When Cu2Ge3O8 (C2/m, #12) is calculated with r²SCAN+U, the mean Bader charge on copper atoms is 1.28 e, the mean Bader charge on germanium atoms is 2.51 e and the mean Bader charge on oxygen atoms is -1.26 e.
We ran r²SCAN on ZnIrTaMg (F-43m, #216) and found that its mean Bader charge on magnesium atoms is 1.61 e, its mean Bader charge on tantalum atoms is 1.14 e, its mean Bader charge on iridium atoms is -2.42 e and its mean Bader charge on zinc atoms is -0.33 e.